Computed values

Task: estimate the DFT (r2SCAN) result for ordered Ge$_{0.75}$Si$_{0.25}$C (Cm) (remark: doubtful: it includes the strain energy of another functional's geometry).
Answer: formation energy 0.7 eV per atom

Q: What does DFT (r2SCAN) give for perovskite RbMnF$_{3}$ (remark: not the ground state; doubtful: it includes the strain energy of another functional's geometry)?
A: The formation energy is -3.0 eV per atom.

Q: What does DFT-PBEsol give for AuGaTe$_{2}$ (I-42d)?
A: The formation energy is -0.2 eV per atom.

Q: What does DFT-PBEsol give for In4Si (P-1)?
A: The formation energy is 0.1 eV per atom.

Task: estimate the hybrid DFT (HSE06) result for Sr4RhAg (C2/c) (remark: doubtful: it includes the strain energy of another functional's geometry).
Answer: formation energy -0.2 eV per atom

Q: What does PET-OMat-S (machine-learned potential) give for PbGe$_{2}$Se$_{3}$ (Cmcm)?
A: The formation energy is -0.2 eV per atom.

Task: estimate the PET-MAD-S 1.6 (machine-learned potential) result for Sc$_{2}$GaF$_{9}$ (P-3m1).
Answer: formation energy -3.8 eV per atom

Task: estimate the PET-MAD-S 1.6 (machine-learned potential) result for imiterite Ag$_{2}$HgS$_{2}$.
Answer: formation energy -0.2 eV per atom

Q: What does DFT (r2SCAN) give for MgLaNO (Pca2$_{1}$)?
A: The formation energy is -2.2 eV per atom.

Q: What does optPBE-vdW give for ordered Al$_{0.125}$In$_{0.125}$Ga$_{0.75}$Te$_{0.75}$S$_{0.25}$ (Cm) (remark: doubtful: it includes the strain energy of another functional's geometry)?
A: The formation energy is -0.4 eV per atom.

Q: What does DFT (LDA) give for La$_{6}$BiSe$_{5}$ (C2/m) (remark: doubtful: it includes the strain energy of another functional's geometry)?
A: The formation energy is -1.9 eV per atom.

Task: estimate the hybrid DFT (HSE06) result for PbSn$_{2}$SSe$_{2}$ (I4/mmm) (remark: doubtful: it includes the strain energy of another functional's geometry).
Answer: formation energy -0.4 eV per atom

Task: estimate the DFT-PBEsol result for Cs$_{2}$CdGeS$_{2}$O$_{2}$ (C2).
Answer: formation energy -1.2 eV per atom

Task: estimate the hybrid DFT (HSE06) result for an ultrathin sheet of TiCo$_{2}$Se$_{3}$ (P2$_{1}$/m) (1-layer) (remark: doubtful: it includes the strain energy of another functional's geometry).
Answer: formation energy -0.8 eV per atom

Q: What does BEEF-vdW give for ScClI$_{2}$ (C2/m) (remark: doubtful: it includes the strain energy of another functional's geometry)?
A: The formation energy is -1.7 eV per atom.

Q: What does LAK give for Ca$_{6}$HfSe$_{5}$S$_{3}$ (Fmm2) (remark: doubtful: it includes the strain energy of another functional's geometry)?
A: The formation energy is -2.2 eV per atom.